First-principles data

We ran DFT-r2SCAN on an O atom (bonded to 4 In; 2.81 Å from the defect) at interstitial H (charge -1; as H on metal; nearest metals In at 1.8 Å, In at 2.3 Å, In at 2.4 Å, In at 3.6 Å and In at 3.7 Å) in a-InZnO (In:Zn = 5:1) (remark: not checked against measurements; a learned potential made the glass; usually not the lowest form at this charge; includes a lasting rearrangement of the glass; without the cell's charged background, about 0.2 eV higher per unit of positive charge; with the core hole its sign may differ) and found that its initial-state O 1s core-level binding energy shift relative to the O average in the defect-free film is 0.45 eV and its defect-induced initial-state shift in the O 1s binding energy of the same atom is 0.27 eV. When an O atom (bonded to 2 Ga and 1 Zn; 2.68 Å from the defect) at an O vacancy (charge 0; the missing O was bonded to 2 Ga and 1 Zn; nearest metals Ga at 1.2 Å, Ga at 1.6 Å, Zn at 2.1 Å, Zn at 2.8 Å and Ga at 3.2 Å) in a-GaZnO (Ga:Zn = 1:1) is calculated with DFT-r2SCAN (remark: not checked against measurements; a learned potential made the glass; with the core hole its sign may differ), the initial-state O 1s core-level binding energy shift relative to the O average in the defect-free film is -0.03 eV and the defect-induced initial-state shift in the O 1s binding energy of the same atom is 0.07 eV.